DFT results

1. Ga₃AsP₂O₁₂ (space group C2, no. 5), biaxially strained by +0.8% in the (100) plane: DFT (PBEsol) lowest zone-center optical phonon frequency (negative if imaginary) 46.41 cm-1, mean electronic dielectric constant ε∞ 2.873, n∞ (orientational average) 1.695